Simulation summary

Crystal	Space group	Case	Functional	Remark	Result	expt.
Hf2TiSSe5	P3m1	arsenic atom occupying a sulfur lattice site (AsS), sublattice concentration 1/4	r2SCAN+D3(BJ)-ATM+SOC	doubtful: it includes the strain energy of another functional's geometry	substitution energy 2.74 eV	-
Sc8Se3S4	C2/m	phosphorus atom occupying a sulfur lattice site (PS) (site 3 of 3), sublattice concentration 1/8	HSEsol	-	density of states within about 0.4 eV of the Fermi level 0.351 states/eV per atom	-
InCl3	-	ultrathin sheet	BLYP+D3	-	electron affinity 4.54 eV	-
vysotskite (PdS)	P42/m	-	r²SCAN	-	density 6.618 g/cm³; mean distance to the nearest neighbour 2.335 Å; lattice constant a 6.472 Å; lattice constant c 6.636 Å; mean distance from S to its 4 nearest neighbours 2.348 Å	density 6.6 g/cm³ (B34), a = 6.43, c = 6.63 Å (tetragonal)
VWIr2	P4/mmm	neutral missing tungsten atom (Va_W), 32 atoms/cell	PBEsol	-	density of states within about 0.4 eV of the Fermi level 0.872 states/eV per atom	-
Engel's salt (KMgH9C2O10)	-	neutral missing hydrogen atom (VH) (site 1 of 5), 46 atoms/cell	HSE06	-	calculated widest gap near the Fermi level 4.759 eV; calculated gap between filled and empty levels 1.729 eV; net spin moment of the cell 1 μB; largest spin moment on one atom 0.303 μB	-
Ti4NbAl11	P4mm	tantalum atom occupying a niobium lattice site (TaNb), sublattice concentration 1/4	SevenNet-0 (machine-learned potential)	-	substitution energy 0.32 eV	-
CaLa2O2	I4/mmm	(100) surface, 8.2 Å film	r²SCAN	doubtful	density of states within about 0.2 eV of the Fermi level 0.689 states/eV per atom	-
MgHf2Ni4Al	P-3m1	-	r²SCAN	-	density of states within about 0.2 eV of the Fermi level 0.605 states/eV per atom	-
KMnTe2	I-4m2	(100) facet, t_film = 10.7 Å	vdW-DF-C09	-	work function 3.53 eV	-
Au5CuBi4	I4	(110) facet, t_film = 12.1 Å	LDA	doubtful: it includes the strain energy of another functional's geometry	surface energy 0.83 J/m²	-
PtSnNb2S8	Pm	sheet, 2 layers	r²SCAN	-	density of states within about 0.2 eV of the Fermi level 0.332 states/eV per atom	-
MgNbZn2	P4/mmm	-	r²SCAN	-	energy of formation -0.09 eV per atom	-
NbMoSe4	Cm	-	HSE06+D3(BJ)	-	calculated band gap 0.00 eV	-
SrAg2GeSi	I4mm	(100) facet, t_film = 4.4 Å	rev-vdW-DF2	doubtful: it includes the strain energy of another functional's geometry	surface energy 1.06 J/m²	-
Ba4SrCa2	R-3m	Ta substituting for Ca, 25% Ta	r²SCAN	-	density of states within about 0.4 eV of the Fermi level 1.484 states/eV per atom	-